r2SCAN predicts that the (110) surface plane of PtN2 in #205 (terminated by PtN2 (out of Pt2N2) over N, from the bulk band edges) has an E_vac − E_CBM of 3.65 eV. r2SCAN+rVV10 gives the (011) surface plane of anorpiment (As2S3) (terminated by S over S, As, As and S, from the bulk band edges) an E_vac − E_CBM of 4.10 eV. HSE06 predicts that the (111) surface plane of Ba3P2 in #206 (terminated by 3 Ba over 3 Ba and 3 Ba, from the bulk band edges) has an E_vac − E_CBM of 1.05 eV. HSE06 gives the (100) surface of Cu2SiO3 in Imm2 (ending in Cu2SiO3 over Cu2SiO3, from the bulk band edges) an E_vac − E_CBM of 4.58 eV. HSE06 gives the (10-12) surface plane of SrAgAs in #194 (terminated by AgAs over 2 Sr, from the bulk band edges) an E_vac − E_CBM of 2.85 eV. r2SCAN gives the (010) surface of Sr3CuRhO6 in C2/c (ending in Sr2O2 over Sr, from the bulk band edges) an E_vac − E_CBM of 2.62 eV. r2SCAN+rVV10 predicts that the (001) surface of Ag2In2SeS3 in C2 (ending in S over In, from the bulk band edges) has an E_vac − E_CBM of 5.27 eV. HSE06 gives the (011) surface of MgCrO4 in Cmcm (ending in 4 O over Cr, from the bulk band edges) an E_vac − E_CBM of 5.40 eV.